compound & system & theory & remark & result \\
\hline
amorphous In-Ga-Zn oxide (In:Ga:Zn = 5:1:6) & Zn atom (bonded to 5 O; to 4 O without the defect; 2.33 Å from the defect) at interstitial H (charge -1; as a hydroxyl; nearest metals Zn at 2.3 Å, Zn at 2.3 Å, Zn at 2.5 Å, In at 2.6 Å and Ga at 2.7 Å) & DFT-r2SCAN & such values missed their lab check; a learned potential made the glass; it may ionize in a larger cell; metals trap two of the electrons, and in HSE06 such forms are almost never as stable as charge +1; includes a lasting rearrangement of the glass & ⁶⁷Zn NMR quadrupolar coupling parameter C_Q 16.3 MHz; EFG asymmetry parameter η 0.85 \\
an N vacancy near the interface of Si3N4 on the polar faces of GaN & 5.1 Å into the amorphous Si3N4 from interface 1, the Ga face, (0001), of GaN against Si3N4, total charge +1, reaction: among the atoms of the N vacancy + H2, a step that breaks Si-N, Si-N and H-H and forms H-Si, N-Si, Si-H, Si-H and Si-N & DFT-r2SCAN & one path at one site in one model; a more direct path may be much lower; not checked against measurements & forward reaction barrier 0.52 eV \\
amorphous Ta2O5 with 4.7×10¹⁴ OH/cm² & tricarbonyl(trimethylenemethane)ruthenium adsorbed on a full inhibitor layer of bis(dimethylamino)dimethylsilane (bound by SiMe2(NMe2)2 + H* → SiC4H12N* + C2H7N; 3.1 per nm²), less one molecule per cell,, 1.27 nm² cell & transition-state theory on r2SCAN+rVV10 & not checked against measurements; one patch of a glass that a learned potential made; the slab has a lower form; with estimated vibrations & log10 of the rate coefficient for molecular desorption in s⁻¹ at 150 °C 12.6 \\
4-atom W nanocluster on the CH3-capped Si(111) surface, one CH3 per top Si atom & - & r2SCAN+rVV10 & this method missed its lab check; reactions weren't searched for, so a lower one may exist & energy of the surface-bond-breaking configuration relative to the lowest-energy intact configuration -4.34 eV \\
amorphous In-Ga-Zn oxide (In:Ga:Zn = 3:1:2) & O atom (bonded to 1 In, 1 Ga and 1 Zn; to 2 In, 1 Ga and 1 Zn without the defect; 3.43 Å from the defect) at interstitial H (charge -1; as a hydroxyl; nearest metals Zn at 2.3 Å, In at 2.4 Å, In at 2.7 Å, In at 2.8 Å and In at 3.0 Å) & DFT-r2SCAN & such values missed their lab check; a learned potential made the glass; metals trap two of the electrons, and in HSE06 such forms are almost never as stable as charge +1; includes a lasting rearrangement of the glass & oxygen-17 quadrupolar coupling C_Q 3.38 MHz; EFG asymmetry parameter η 0.35 \\
am-Al2O3 with a surface F concentration of 7.2 at./nm² & surface Al atom (bonded to F and 3 O; 1.6 Å below the adsorbate-free surface's top heavy atom) beside intact adsorbed HCl, coverage 0.90 per nm² & HSE06 ΔSCF on r2SCAN+rVV10 geometries & its lab check passed, but had no case like this; one small patch, and a learned potential made the glass; the surface is metastable, as it has a lower form; a bond of the surface opens & Al 2p3/2 chemical shift referenced to the substrate's own Al 2p3/2 line -0.15 eV \\
H adatom on Ru(0001) precovered with 5.9 NH per nm² & 1.02 nm² cell & r2SCAN+rVV10//rev-vdW-DF2 & the same calculation in rev-vdW-DF2 missed its lab check on clean surfaces & formation energy with H2(g) as the reference state -0.60 eV; change in adsorption energy relative to the clean surface (positive = weaker binding) 0.13 eV \\
*CH3CH + *O → *CH3C + *OH on Mo(111) & - & optB88-vdW//rev-vdW-DF2 & not checked against measurements & reaction energy with each species adsorbed separately 0.08 eV \\
Hf0.5Zr0.5O2 in the tetragonal P42/nmc structure with Al replacing 12.5% of the cations, charge-balanced by vacancies on 3.12% of the O sites & clamped to the polar phase's (001) plane at +2% biaxial strain, in its own lowest orientation, one quasi-random Hf14Zr14Al4O62 cell & DFT-PBEsol & not checked against measurements; the tetragonal cell is distorted, and is tetragonal only on average & smallest pseudocubic lattice constant 4.993 Å; intermediate pseudocubic lattice constant 5.095 Å; longest cell edge in the pseudocubic setting 5.322 Å \\
NiSi2(111)-Si surface carrying an atomic Cl adlayer & 1.15 nm² cell & optB88-vdW//rev-vdW-DF2 & not checked against measurements; the surface itself rearranges & average formation energy per adsorbate at a coverage of 8.7 nm⁻², relative to gas-phase Cl2 -1.93 eV; average formation energy per adsorbate at a coverage of 9.5 nm⁻², relative to gas-phase Cl2 -1.84 eV; average formation energy per adsorbate at a coverage of 11.3 nm⁻², relative to gas-phase Cl2 -1.69 eV \\
SiH3SiH2 adsorbed on the Ni/Si-terminated (111) surface of NiSi at an acetylacetonate precoverage of 1.9 nm⁻² & 1.54 nm² cell, acac: acetylacetonate & r2SCAN+rVV10//rev-vdW-DF2 & the same calculation in rev-vdW-DF2 missed its lab check on clean surfaces; the clean surface's cell may differ in width & change in adsorption energy relative to the clean surface (positive = weaker binding) 0.20 eV \\
intermediate complex in the gas-phase protolytic reaction between TaBr5 and N2H4 forming Ta(NH2NH)Br4 and HBr & singlet, whose only reacting bonds are the old H-N and the new Ta-N & r2SCAN-D4//ωB97X-D3(BJ) & not checked against measurements & enthalpy relative to the separated reactants at 298 K -57.1 kJ mol⁻¹ \\
clean Rh(111) surface & surface Rh atom (bonded to 9 Rh, and to O of the adsorbate; 0.1 Å above the adsorbate-free surface's top heavy atom) beside reacted AlMe2(OiPr) (split into C4H10AlO (on Rh) and CH3 (on Rh)), coverage 1.01 per nm² & r2SCAN+rVV10 & other products may be lower & shortest Rh–Rh bond 2.67 Å; maximum bond distance r_max(Rh–Rh) 2.75 Å; length of the Rh-O bond to the adsorbed species 2.15 Å \\
substitutional N on the O site in amorphous In-Ga-O (In:Ga = 2:1) & at an O site originally bonded to Ga at 1.87 Å, Ga at 1.89 Å, In at 2.41 Å, In at 2.47 Å & DFT-HSE06 & a learned potential made the glass; not checked against measurements, and a related check on crystals missed; a single hole may be bound too weakly; one site in one model; a lower form of another sort isn't counted & (+1/0) charge transition level below the CBM 1.06 eV; (0/−1) charge transition level below the CBM 1.53 eV; (+1/0) charge transition level above the VBM 1.33 eV; (0/−1) charge transition level above the VBM 0.86 eV \\
XeF2 adsorbed on hydroxylated rutile SnO2(110), with 4.7 terminal OH and 4.7 bridging OH per nm² & coverage 0.78 per nm², intact & HSE06-D3//r2SCAN+rVV10 & not checked against measurements; depends on the slab's thickness & adsorption energy, defined as E(adsorbate/surface) − E(surface) − E(free adsorbate) -0.44 eV \\
initially bare MgO(100), after adsorbing 2.8 HCl per nm² & 1.41 nm² cell & r2SCAN+rVV10 & a rebuilt layer, which a real surface needn't reach & mean net atomic charge (Bader) of added Cl with 2 Mg neighbors -0.86 e; mean Cl-Mg bond distance for added Cl coordinated to 2 Mg 2.439 Å \\